Computed values

[r²SCAN molecular dynamics] Si3N4, recoiling Si atom, β-Si3N4 structure, bonded to 4 N, 182-atom cell at 0 K, kicked along [-0.54 0.06 0.49 -1], 34° from pointing at a bonded neighbour, on a line that passes 0.3 Å from the Si atom 3.0 Å ahead, one trajectory after a recoil of 97.2 eV: time of maximum E_pot = 63.1 fs, distance of the primary knock-on atom (PKA) from its initial position when the potential energy is highest = 4.06 angstrom, minimum N–N pair separation r_min attained in the simulation box = 1.25 angstrom, shortest N-Si interatomic distance in the supercell during the trajectory = 1.17 angstrom, minimum Si–Si pair separation r_min attained in the simulation box = 1.38 angstrom